Computed values

[HSE06 ΔSCF on r2SCAN+rVV10 geometries] hydroxyl-covered monoclinic HfO2(-111) with OH densities of 2.3 nm⁻² (terminal) and 2.3 nm⁻² (bridging), surface O atom (bonded to Hf, and to Si of the adsorbate; accepting an H bond from O; level with the adsorbate-free surface's top heavy atom) beside the adsorbed product of the step O-SiH2(NEt2)* + H2O → O-SiH2(OH)* + HNEt2 (earlier: SiH2(NEt2)2 binds at O-H and loses NEt2 as HNEt2), surface coverage 0.76 nm⁻² (remark: its lab check passed, but had no case like this; the product may have lower forms): core-level O 1s binding energy (from the vacuum level of the adsorbate-free surface, calibrated to one measured line) = 535.28 eV, core-level O 1s binding-energy shift (relative to the substrate's own line) = 0.09 eV